Calculated properties

DFT-PBEsol run on LaSi2 (I41/amd), interstitial O next to a vacancy of Si (remark: not checked against measurements) finished: relative formation energy of O (most stable site = 0) under extreme La-rich conditions, at which a native defect forms at no energy cost = 0.00 eV, relative formation energy of O (most stable site = 0) under extreme Si-rich conditions, at which a native defect forms at no energy cost = 1.31 eV, formation energy relative to the most stable O site, at the midpoint of the chemical potential range = 0.58 eV
DFT-PBEsol run on Al8Mo3 (C2/m), interstitial O next to a vacancy of Al, vacancy on the 4i Al site whose nearest neighbor is Al at 2.68 Å, cell with β = 101° (remark: not checked against measurements) finished: relative formation energy of O (most stable site = 0) under extreme Al-rich conditions, at which a native defect forms at no energy cost = 2.89 eV, relative formation energy of O (most stable site = 0) under extreme Mo-rich conditions, at which a native defect forms at no energy cost = 0.64 eV, formation energy relative to the most stable O site, at the midpoint of the chemical potential range = 1.22 eV